Computed values

## GaHF⁻ + H dissociation channel of electron attachment to an isolated GaH2F molecule
r²SCAN-D4//ωB97X-D3(BJ) results
remark: not checked against measurements
thermodynamic energy threshold E_thr at 0 K: 1.61 eV

## gas-phase dissociative electron attachment e⁻ + In(vinyl)3 → In(vinyl)2 + C2H3⁻
CCSD(T)//ωB97X-D3(BJ) results
remark: not checked against measurements
thermodynamic energy threshold E_thr at 0 K: 2.47 eV

## the gas-phase ion-pair formation e⁻ + InMePh → InMe⁺ + Ph⁻ + e⁻
B2GP-PLYP-D3(BJ)//ωB97X-D3(BJ) results
remark: not checked against measurements
thermodynamic energy threshold E_thr at 0 K: 7.84 eV

## the gas-phase ion-pair formation e⁻ + Zr(OMe)4(CO) → Zr(OMe)4⁻ + CO⁺ + e⁻
PBE0-D3(BJ)//ωB97X-D3(BJ) results
remark: not checked against measurements
thermodynamic energy threshold E_thr at 0 K: 14.57 eV

## the gas-phase ion-pair formation e⁻ + SiMe(NHMe) → SiMe⁻ + NHMe⁺ (rearranged) + e⁻
CCSD(T)//ωB97X-D3(BJ) results
remark: not checked against measurements
thermodynamic energy threshold E_thr at 0 K: 9.44 eV

## gas-phase dissociative ionization e⁻ + SiMe(OH)2 → Si(OH)2 + CH3⁺ + 2 e⁻
PBE0-D3(BJ)//ωB97X-D3(BJ) results
remark: not checked against measurements
thermodynamic energy threshold E_thr at 0 K: 11.85 eV

## gas-phase dissociative ionization e⁻ + MgCl(SMe) → MgCl + SMe⁺ + 2 e⁻
ωB97M-V//ωB97X-D3(BJ) results
remark: not checked against measurements
thermodynamic energy threshold E_thr at 0 K: 12.42 eV

## the gas-phase ion-pair formation e⁻ + NbO2Cl → NbO2⁺ + Cl⁻ + e⁻
B2GP-PLYP-D3(BJ)//ωB97X-D3(BJ) results
remark: not checked against measurements
thermodynamic energy threshold E_thr at 0 K: 8.91 eV

## gas-phase dissociative electron attachment e⁻ + InCl2(StBu) → InCl2 + StBu⁻
ωB97M-V//ωB97X-D3(BJ) results
remark: not checked against measurements
thermodynamic energy threshold E_thr at 0 K: 0.89 eV

## gas-phase dissociative electron attachment e⁻ + AlCl2(OiPr) → AlCl2 + OiPr⁻
ωB97M-V//ωB97X-D3(BJ) results
remark: not checked against measurements
thermodynamic energy threshold E_thr at 0 K: 3.22 eV

## gas-phase dissociative electron attachment e⁻ + SbH2Me → SbHMe⁻ + H
PBE0-D3(BJ)//ωB97X-D3(BJ) results
remark: not checked against measurements
thermodynamic energy threshold E_thr at 0 K: 1.69 eV

## HfF2(OH) + F⁺ + 2e⁻ channel in the electron ionization of gas-phase HfF3(OH)
CCSD(T)//ωB97X-D3(BJ) results
remark: not checked against measurements
thermodynamic energy threshold E_thr at 0 K: 24.28 eV

## gas-phase ion-pair formation e⁻ + Ge(allyl)Me3 → GeMe3⁺ + allyl⁻ + e⁻
PBE0-D3(BJ)//ωB97X-D3(BJ) results
remark: not checked against measurements
thermodynamic energy threshold E_thr at 0 K: 8.52 eV

## gas-phase ion-pair formation e⁻ + AlMe(NEtMe) → Al(NEtMe)⁺ + CH3⁻ + e⁻
CCSD(T)//ωB97X-D3(BJ) results
remark: not checked against measurements
thermodynamic energy threshold E_thr at 0 K: 9.41 eV

## the gas-phase dissociative ionization e⁻ + Mo(EtCp)2H2 → Mo(EtCp)2H + H⁺ + 2 e⁻
ωB97M-V//ωB97X-D3(BJ) results
remark: not checked against measurements
thermodynamic energy threshold E_thr at 0 K: 16.21 eV

## CrS⁻ + S dissociation channel of electron attachment to an isolated CrS2 molecule
r²SCAN-D4//ωB97X-D3(BJ) results
remark: not checked against measurements
thermodynamic energy threshold E_thr at 0 K: 2.03 eV

## neutral loss of OAc on electron ionization of gaseous Al(OAc)2 (products: Al(OAc)⁺ + OAc + 2 e⁻)
CCSD(T)//ωB97X-D3(BJ) results
remark: not checked against measurements
thermodynamic energy threshold E_thr at 0 K: 11.87 eV

## dissociative electron attachment to gas-phase AuCl(C2H4) giving Au(C2H4)⁻ (a weakly bound complex of fragments) + Cl
B2GP-PLYP-D3(BJ)//ωB97X-D3(BJ) results
remark: not checked against measurements
thermodynamic energy threshold E_thr at 0 K: 2.67 eV

## the gas-phase dissociative electron attachment e⁻ + SnO2 → SnO⁻ + O
ωB97M-V//ωB97X-D3(BJ) results
remark: not checked against measurements
thermodynamic energy threshold E_thr at 0 K: 1.63 eV

## gas-phase dissociative electron attachment e⁻ + Si(NEt2)2 → Si(NEt2)⁻ + NEt2
ωB97M-V//ωB97X-D3(BJ) results
remark: not checked against measurements; a ground state's spin is unsure
thermodynamic energy threshold E_thr at 0 K: 3.47 eV

## the gas-phase dissociative ionization e⁻ + C2H4 → CH2⁺ + CH2 + 2 e⁻, parent molecule: ethylene
r²SCAN-D4//ωB97X-D3(BJ) results
thermodynamic energy threshold E_thr at 0 K: 17.49 eV

## ion-pair production in the gas phase (e + La(SiH3)Cl2 → La(SiH3)Cl⁺ + Cl⁻ + e)
ωB97M-V//ωB97X-D3(BJ) results
remark: not checked against measurements
thermodynamic energy threshold E_thr at 0 K: 7.51 eV

## dissociation of an isolated IrF3Cl molecule into IrF3 and Cl⁻ upon capture of a free electron
PBE0-D3(BJ)//ωB97X-D3(BJ) results
remark: not checked against measurements
thermodynamic energy threshold E_thr at 0 K: -0.51 eV

## gas-phase ion-pair formation e⁻ + AsCl2(NHtBu) → AsCl2⁻ + NHtBu⁺ (rearranged) + e⁻
r²SCAN-D4//ωB97X-D3(BJ) results
remark: not checked against measurements; a ground state's spin is unsure
thermodynamic energy threshold E_thr at 0 K: 6.04 eV